Crystal & Space group & System & Functional & Remark & ¹⁴N HFC principal value Aii (lowest in magnitude) [MHz] & ¹⁴N principal hyperfine coupling constant (middle by magnitude) [MHz] & A(¹⁴N) principal value (largest in magnitude) [MHz] & Core-polarization correction to the ¹⁴N Fermi-contact hyperfine coupling [MHz] \\
\hline
BN & F-43m & C(N)–C(N), charge -1, spin 1/2, about C2v symmetry, nucleus: N with 4 B at 1.56 to 1.59 Å, 2.58 Å from the atom with the most spin, mean of 2 alike & DFT-HSE06 & - & 4.97 & 5.02 & 11.4 & -1.90 \\
α-Al2O3 & R-3c & F on O's site next to N on O's site, charge -1, spin 1/2, about C1 symmetry, nucleus: N with 4 Al at 1.83 to 1.90 Å, part of the defect, 3.24 Å from the atom with the most spin & DFT-HSE06 & this charge is never the stable one & 11.7 & 11.7 & 14.0 & -0.35 \\
Si2N2O & Cmc21 & Al on Si's site next to Al on Si's site, charge -1, spin 1/2, about C1 symmetry, nucleus: N with 2 Si at 1.68 to 1.70 Å and 1 Al at 1.82 Å, 2.85 Å from the atom with the most spin & DFT-HSE06 & - & 3.97 & 4.11 & 10.0 & -1.80 \\
wurtzite GaN & P63mc & Li(Ga)–Fe(Ga), charge +1, spin 3, about Cs symmetry, nucleus: N with 1 Fe at 1.84 Å, 2 Ga at 1.96 Å and 1 Li at 2.04 Å, 1.84 Å from the atom with the most spin & DFT-HSE06 & may be spin-contaminated & 4.55 & -5.54 & 6.13 & 1.99 \\
wurtzite AlN & P63mc & B on Al's site next to Mg on Al's site, charge 0, spin 1/2, about Cs symmetry, nucleus: N with 1 B at 1.47 Å, 2 Al at 1.90 to 1.91 Å and 1 Mg at 2.12 Å, 3.26 Å from the atom with the most spin & DFT-HSE06 & - & 0.59 & 0.68 & 4.77 & -1.28 \\
monoclinic ZrO2 & - & N(O)–Mg(Zr), charge 0, spin 1/2, on the O site with 3 Zr at a mean 2.09 Å, about C1 symmetry, nucleus: N with 1 O at 1.37 Å, 2 Zr at 2.24 to 2.26 Å and 1 Mg at 2.39 Å, part of the defect and with the most spin & DFT-HSE06 & - & -5.34 & -8.25 & 102 & -36.3 \\
β-Si3N4 & P63/m & Bi(Si) center, charge 0, spin 1/2, about Cs symmetry, nucleus: N with 2 Si at 1.68 to 1.69 Å and 1 Bi at 2.09 Å, 3.48 Å from the atom with the most spin & DFT-HSE06 & this charge is never the stable one & 30.2 & 30.3 & 54.8 & -7.53 \\
cubic Y2O3 & Ia-3 & N on O's site next to a vacancy of Y, charge 0, spin 1, on the Y site with 6 O at a mean 2.28 Å, about C1 symmetry, nucleus: N with 1 O at 1.26 Å and 2 Y at 2.70 to 2.75 Å, part of the defect and with the most spin & DFT-HSE06 & - & -14.7 & 39.1 & 41.8 & -35.2 \\